First-principles data

Q: What does r2SCAN+rVV10 give for ZnGa2S4(100) on top of HfO2(010) [Pbca]?
A: The work of separation is 0.97 J/m² and the interface dipole (ID) is 1.16 eV.

Q: What does r2SCAN meta-GGA give for Dy2O3 in P-3m1?
A: The integrated intensity of the strongest Raman line as a percentage of the total is 43.

Task: estimate the r2SCAN with HSE06 band edges result for Nb_W in W2O3(PO4)2 in Pnma (growth environment most conducive to this defect, lattice site 4c (0.2, 0.25, 0.6)).
Answer: ΔE_f(q = +2) with the Fermi energy at the VBM -0.18 eV, ΔE_f(q = 0) with the Fermi energy at the VBM 2.16 eV and ΔE_f(q = -1) with the Fermi energy at the VBM 3.71 eV

Q: What does HSE06 hybrid DFT give for Tl3Fe2Cl8 in P-1?
A: The calculated energy gap is 0.51 eV.

Q: What does r2SCAN meta-GGA give for the 193Ir Mössbauer parameters of La3IrPd in P-1?
A: The quadrupole splitting (QS) at the Ir site is -6.33 mm/s, the EFG V_zz (Ir) is -39.2 ×10²¹ V/m² and the asymmetry parameter of the electric field gradient at Ir is 0.55.

Q: What does r2SCAN+rVV10 give for HgC3NH4Cl2 in P-1?
A: The unsigned quadrupole coupling constant (QCC) of Hg is 396 MHz and the highest nuclear quadrupole resonance frequency of mercury is 204 MHz.

Q: What does r2SCAN+U give for szmikite (MnSO4·H2O)?
A: The rms vibrational amplitude of Mn in the a direction at 298 K is 0.102 Å, the rms displacement u_rms of Mn along [010] at T = 298 K is 0.105 Å, the u_rms of Mn along c at 298 K is 0.100 Å, the rms vibrational amplitude of H in the a direction at 298 K is 0.181 Å, the rms displacement u_rms of H along [010] at T = 298 K is 0.181 Å and the u_rms of H along c at 298 K is 0.181 Å.

Task: estimate the PBE0 result for the Ge_Ga–Vac_O center in monoclinic Ga2O3.
Answer: (+/−) level relative to the valence band maximum 4.56 eV

Q: What does r2SCAN + spin-orbit coupling give for RbRhF6 in R-3?
A: The anisotropy constant K is 0.98 MJ/m³ and the magneto-crystalline anisotropy energy E_MCA is 0.76 meV per magnetic atom.

Task: estimate the HSE06 hybrid DFT result for the Ga_Si–Sn_Si center in c-Si (remark: at or just beyond a band edge in HSE06).
Answer: (+/0) level relative to the valence band maximum -0.08 eV

Q: What does r2SCAN with HSE06 band edges give for H_i in rhombohedral double perovskite Ba2BiSbO6 (under the most favorable growth conditions for the defect)?
A: The defect formation energy at mid-gap is 1.02 eV.

Q: What does r2SCAN with HSE06 band edges give for V on Zr's site in CaZrV2O8 in I-4m2 (in the growth that favours it most)?
A: The defect formation energy at mid-gap is 2.10 eV.

Task: estimate the r2SCAN+rVV10 with HSE06 band edges result for the PbS(110)/cubic La2O3(110) heterointerface (remark: this method missed its lab check).
Answer: electron barrier from La2O3 into PbS -2.31 eV

Task: estimate the r2SCAN+rVV10 result for ZnSnAs2 in P-4m2.
Answer: √⟨u²⟩ per Cartesian component for Zn at 0 K 0.049 Å, √⟨u²⟩ per Cartesian component for Sn at 0 K 0.039 Å and √⟨u²⟩ per Cartesian component for As at 0 K 0.042 Å

Task: estimate the HSE06 + spin-orbit coupling result for Ca2Ga2Se2S3 in P-3m1.
Answer: intrinsic carrier concentration at 900 K 4.2e+14 cm⁻³

Q: What does r2SCAN with HSE06 band edges give for Al on Sn's site in RbSn2(PO4)3 in R-3 (site 6c at 0 0 0.15, in the growth that favours it most) (remark: further charges may be stable)?
A: The ΔE_f(q = 0) with the Fermi energy at the VBM is 1.58 eV.